HfTiSn2O8 (space group P3m1, #156), uniaxial [0001] strain of +1% by DFT (PBE) (remark: doubtful) => mean electron mass 2.53 electron masses
Pb8S3Se5 (space group Pm), +1.6% biaxial strain in the (001) plane by DFT (PBEsol) => mean electron mass 0.12 electron masses
WMo3S8 (space group Pmm2) by DFT-LDA (remark: doubtful) => mean electron mass 0.71 electron masses
GaAl2PAs2 (space group Cm, #8), (001)-plane biaxial strain: -0.75% by AM05 => mean electron mass 0.33 electron masses
hexagonal lanthanum oxysulfide, uniaxial [0001] strain of -1.2% by DFT (PBEsol) => mean electron mass 0.93 electron masses
Cd2SnSiO6 (space group R3), -3.6% biaxial strain in the (10-10) plane by DFT (PBEsol) => mean electron mass 0.22 electron masses
SrCaHf2O6 (space group Amm2, #38) by DFT (PBE) => mean electron mass 0.66 electron masses
In8Te2Se3S3 (space group Pm, #6), (001)-plane biaxial strain: +0.5% by PBE+D3(BJ) => mean electron mass 0.09 electron masses
Ga6AlInP8 (space group Pm, #6), uniaxial [010] strain of +0.8% by DFT (PBE) => mean electron mass 0.12 electron masses
Ca3ZnF8 (space group Cmmm, #65) by DFT (PBE) => mean electron mass 0.67 electron masses
Bi3SbTe6 (space group R3m, #160), (001)-plane biaxial strain: -1% by PBE+D3(BJ) (remark: doubtful: the gap is so narrow that the bands may be inverted) => mean electron mass 0.09 electron masses
Ge8SSe7 (space group Pm), +2.4% shear strain between [010] and [100] by rev-vdW-DF2 => mean electron mass 0.24 electron masses
ZrWO5 (space group Pmm2) by DFT (PBE) => mean electron mass 0.67 electron masses
Y2InGaO6 (space group R3, #146) by DFT (r2SCAN) => mean electron mass 0.37 electron masses
WMoS2Se2 (space group Cm, #8), (100)-plane biaxial strain: +1.5% by r²SCAN+rVV10 (remark: doubtful) => mean electron mass 0.60 electron masses
TiSiC2 (space group P3m1, #156) by RPBE (remark: doubtful) => mean electron mass 0.32 electron masses